Computed values

We ran r2SCAN+rVV10 on a bilayer of α-In2Se3 (fourfold side up) on α-In2Se3 (fourfold side down) with its upper layer shifted 5/12 of the cell's long diagonal from AbBcA AcBbA stacking (sites lettered from the bottom, anions in capitals, AbBcA BaCcB is at 1/3) (remark: not checked against measurements; a layer's own planes slip at some shifts, so it may keep its form only by symmetry) and found that its E − E(AbBcA BaCcB) is 11.27 meV per unit cell, its interlayer separation measured between the facing planes of atoms is 3.135 Å and its change in electrostatic potential from the bottom vacuum to the top vacuum is 17.5 mV.